DFT results

With r2SCAN, we obtain for Ag$_{2}$Au$_{3}$F$_{6}$ in R-3c a 4d-projected local density of states at the Fermi level per eV per silver atom of 0.29, a 5d-projected local density of states at the Fermi level per eV per gold atom of 0.78 and a 2p-projected local density of states at the Fermi level per eV per fluorine atom of 0.16.
With r2SCAN, we obtain for Y2HfO5 in C2/c an elastic shear modulus of 62.0 GPa, an E of 164 GPa, a Poisson ratio of 0.32, a crystallographic density D$_{x}$ of 6.42 g/cc, an incompressibility K of 150 GPa and a universal elastic anisotropy (A$_{U}$) of 0.61.
Calculations on CrIr$_{5}$ in Cmmm with r2SCAN yield a J$_{s}$ of 0.15 T and a spin polarization at the Fermi level of 28 %.
With r²SCAN shifted to the HSE06 gap, we obtain for CeMgN2 in Pnma a long-wavelength refractive index of 3.18, a high-frequency dielectric constant ε$_{∞}$ of 10.1, a RI at 589 nm of 4.13, a long-wavelength birefringence of 0.217, a double refraction for 589 nm light of 0.662 and a threshold energy for direct absorption of 1 per micrometer of 1.61 eV.